According to PBEsol, Zn6S3SeTe2 (space group P3m1) (remark: doubtful: the gap is so narrow that the bands may be inverted) has a mh* (harmonic average over directions) of 0.222 m0.

At the r2SCAN level, Bi₂O₆PbZr (space group R3) shows a mh* (harmonic average over directions) of 0.904 m0.

At the r2SCAN level, AlInS₂Se (space group Cc) (remark: doubtful) shows a mh* (harmonic average over directions) of 2.405 m0.

According to PBEsol, CsF₆HgIn (space group P312) (remark: doubtful) has a mh* (harmonic average over directions) of 7.646 m0.

At the r2SCAN level, SSe₂TeZn₄ (space group Cm) shows a mh* (harmonic average over directions) of 0.331 m0, a highest Γ-point phonon frequency of the simulation cell of 287.2 cm⁻¹ and a Zn₄S₃Te–Zn₄Se₃Te mixing energy (Cm endmembers as reference) of 5.559 meV per atom.

At the PBEsol level, K3Na3SbAs2H3 (space group R3) shows a mh* (harmonic average over directions) of 0.795 m0, a Hill-averaged shear modulus GH of 7.60 GPa, an E_Hill of 19.73 GPa, a highest Γ-point phonon frequency of the simulation cell of 1925 cm⁻¹, a KNaSbH–KNaAsH mixing energy (P3m1 endmembers as reference) of 2.479 meV per atom and a Poisson's ratio from the Hill-averaged bulk and shear moduli of 0.298.

According to r2SCAN, Cd₂KMg₂P₃ (space group R3̄m) has a mh* (harmonic average over directions) of 0.196 m0.

At the r2SCAN level, As₄BeMgSn₂ (space group I4̄2m) shows a mh* (harmonic average over directions) of 0.138 m0.